Simulation summary

The (11-20) surface plane of beta-BBO (BaB2O4) (top layer O, then O and 2 Ba) was studied in r2SCAN meta-GGA, where its filled surface states above valence top equals 0.40 eV, its empty surface states below conduction bottom equals 0.42 eV and its tensile surface stress averaged over directions equals 0.6 N/m.